First-principles data

SnSiO4 (F-43m) by PBEsol (remark: doubtful) => hole mass (harmonic mean over directions) 2.526 m_e
MgGeAs2 (I-42d) by PBE => hole mass (harmonic mean over directions) 0.122 m_e